Calculated properties

When Ge on N's site in β-Si3N4 (P63/m) (charge +2, spin 1/2, on the N site with 3 Si at a mean 1.73 Å, about C1 symmetry, nucleus: N with 3 Si at 1.71 to 1.74 Å, 2.95 Å from the atom with the most spin) is calculated with HSE06 (remark: this charge is never the stable one), the isotropic ¹⁴N hyperfine coupling a is 12.8 MHz, the axial ¹⁴N hyperfine coupling b (A∥ = a + 2b) is 3.96 MHz, the quadrupole coupling eQVzz/h of ¹⁴N is -1.76 MHz, the field-gradient asymmetry η is 0.16, the net spin on the atom (in its Voronoi cell) is 0.074 electrons and the net s spin on the atom (in its PAW sphere) is 0.005 electrons.